{"formula": "FeCo2Ni", "sg": "P4/mmm", "case": "+3.6% biaxial strain in the (001) plane, other dimensions held", "xc": "GGA-PBEsol", "density of states N(E) averaged over approximately EF ± 0.2 eV [states/eV per atom]": 1.171, "mean Fermi velocity ⟨vF⟩ [10⁵ m/s]": 2.704, "spin polarisation of the electronic states near the Fermi level [%]": -71.38, "maximum local spin moment [μB]": 2.534, "E_strain [meV/atom]": 37.88, "⟨σ∥⟩ (tension positive) [GPa]": 14.87}
{"formula": "FeMg6LiO8", "sg": "No. 123", "xc": "GGA-PBE", "E_form [eV per atom]": -2.41}
{"formula": "SnAgAu2", "sg": "No. 187", "case": "+1.6% biaxial strain in the (0001) plane", "xc": "r²SCAN", "perpendicular strain ε⊥ along the (0001) normal [%]": -1.989}
{"formula": "B3PSb2", "sg": "No. 156", "case": "+2% biaxial strain in the (0001) plane, other dimensions held", "xc": "r²SCAN", "hole eff. mass (directional harmonic avg.) [mₑ]": 0.209, "E_strain [meV/atom]": 11.75, "⟨σ∥⟩ (tension positive) [GPa]": 5.643}